transition-state theory on rev-vdW-DF2//r²SCAN+rVV10 predicts that the reaction [C2H2N3]H* + Hf(NMe2)4 → [C2H2N3]Hf(NMe2)3* + HNMe2 (Hf(NMe2)4 = tetrakis(dimethylamido)hafnium) at a full inhibitor layer of 1,2,4-triazole (bound by triazole → C2H3N3*; 3.8 per nm²), less one molecule per cell, on clean (0001) surface of ruthenium (1.57 nm² cell, gas at 10 Pa) (remark: not checked against measurements; from a constrained structure, not a true saddle; the top may be a constrained point on the way into the layer; with estimated vibrations) has an Arrhenius activation energy of the reaction from the adsorbed state at 250 °C of 0.05 eV, a lg(k/s⁻¹) for the reaction starting from the adsorbed state, 250 °C of 8.5, a log10 of the reverse rate constant in s⁻¹ at 250 °C of 7.3 and a log10 of the reaction probability per impingement at T = 250 °C of -3.9.
transition-state theory on optB88-vdW//r²SCAN+rVV10 predicts that the reaction [C5H7O2]* + Ru(tmm)(CO)3 → [C5H7O2]Ru(tmm)(CO)2* + CO (Ru(tmm)(CO)3 = tricarbonyl(trimethylenemethane)ruthenium) at a full inhibitor layer of acetylacetone (enol) (bound by Hacac + OH* → C5H7O2* + H2O; 3.6 per nm²), less one molecule per cell, on OH-terminated amorphous Al2O3 (7.2 OH nm⁻²) (1.11 nm² cell, gas at 10 Pa) (remark: not checked against measurements; an unconfirmed saddle; one patch of a glass that a learned potential made; the slab has a lower form; with estimated vibrations) has an Arrhenius activation energy of the reaction from the adsorbed state at 250 °C of 1.75 eV, a lg(k/s⁻¹) for the reaction starting from the adsorbed state, 250 °C of -4.9, a log10 of the reverse rate constant in s⁻¹ at 250 °C of 5.6 and a log10 of the reaction probability per impingement at T = 250 °C of -17.7.
transition-state theory on HSE06-D3(BJ)//r²SCAN+rVV10 gives the reaction EtOH → OEt* + H* (by O-H scission, opening one of the surface's Si-O bonds; EtOH = ethanol) on methylated amorphous SiO2 with 2.8 Si-CH3/nm² and 1.4 OH/nm² (model of SiOCH) (1.45 nm² cell, gas at 10 Pa) (remark: r2SCAN+rVV10 missed its lab check on sticking probabilities; one patch of a glass that a learned potential made; the slab may have a lower form) an Arrhenius activation energy of the reaction from the adsorbed state at 250 °C of 0.82 eV, a lg(k/s⁻¹) for the reaction starting from the adsorbed state, 250 °C of 3.7, a log10 of the reverse rate constant in s⁻¹ at 250 °C of 3.9 and a log10(forward TOF / s⁻¹) at 250 °C, without the back reaction of -1.9.
transition-state theory on r²SCAN+rVV10 predicts that the reaction MoCp2H2 → C10H11Mo* + H* (by C-H scission; MoCp2H2 = bis(cyclopentadienyl)dihydridomolybdenum) at a full inhibitor layer of bis(dimethylamino)dimethylsilane (bound by SiMe2(NMe2)2 → SiC4H12N* + C2H6N*; 1.3 per nm²) on bare W(110) (1.48 nm² cell, gas at 10 Pa) (remark: not checked against measurements; an unconfirmed saddle; other bonds change too; the inhibitors move aside, over an unknown barrier; the top may be a constrained point on the way into the layer; with estimated vibrations) has an Arrhenius activation energy of the reaction from the adsorbed state at 250 °C of 0.72 eV, a log10 of the prefactor of the reaction from the adsorbed state in s⁻¹ at 250 °C of 12.0, a lg(k/s⁻¹) for the reaction starting from the adsorbed state, 250 °C of 5.0, a log10 of the reverse rate constant in s⁻¹ at 250 °C of 3.2 and a log10 of the reaction probability per impingement at T = 250 °C of -6.4.
transition-state theory on optB88-vdW//r²SCAN+rVV10 gives the reaction N-H* + Ru(acac)3 → N-Ru(acac)2* + Hacac (Ru(acac)3 = tris(acetylacetonato)ruthenium) at a full inhibitor layer of acetic acid (bound by AcOH + NH2* → C2H3O2* + NH3; 4.3 per nm²), less one molecule per cell, on a-Si3N4 slab terminated by NH2 (4.3 nm⁻²) and NH (4.3 nm⁻²) (1.16 nm² cell, gas at 10 Pa) (remark: not checked against measurements; from a constrained structure, not a true saddle; its edge-sharing tetrahedra may be unusually reactive; one patch of a glass that a learned potential made; the slab has a lower form; with estimated vibrations) an Arrhenius activation energy of the reaction from the adsorbed state at 250 °C of 2.66 eV, a lg(k/s⁻¹) for the reaction starting from the adsorbed state, 250 °C of -14.0 and a log10 of the reaction probability per impingement at T = 250 °C of -19.4.